First-principles data

According to BEEF-vdW, Mg2ZnC3N6 (C2/m) (at 8 GPa) has a calculated bandgap of 3.0 eV.
According to r2SCAN, AlPtMo3Ti3 (R3) has a unit-cell parameter a of 7.060 Å, a c of 8.656 Å, a density of 8.713 g cm⁻³ and an average nearest-neighbor distance ⟨d_NN⟩ of 2.550 Å.
According to PET-OMat-S (machine-learned potential), SnHgAg2S4 (I-42m) has a B_0 of 50 GPa.
At the PET-OMat-S (machine-learned potential) level, CuPdRhSc (Pmmm) shows an E_form of -0.6 eV per atom.